First-principles data

| Compound | Space group | System | Method | Remark | Defect–dislocation binding energy at midgap EF, q = -1 at the core and q = 0 in the bulk, positive for attraction [eV] | Binding energy to the dislocation in charge state 0 (positive = attractive) [eV] | Binding energy to the dislocation in charge state -1 (positive = attractive) [eV] | Binding energy to the dislocation in charge state -2 (positive = attractive) [eV] |
|---|---|---|---|---|---|---|---|---|
| BN | F-43m | substitutional N on the B site at a perfect screw dislocation, 1/2⟨110⟩ Burgers vector, ⟨110⟩ line direction, most stable core configuration found, defect spacing 10.2 Å along the line | HSE06 on r2SCAN geometries | the same calculation in r2SCAN missed its lab check in Si | 4.39 | 4.21 | 6.31 | 7.64 |